Formula	Space group	System	Functional	E_vac − E_CBM [eV]
orthorhombic gold(III) sulfide	Fdd2	(010) surface plane, 7.2 Å thick film	GGA-PBE	4.86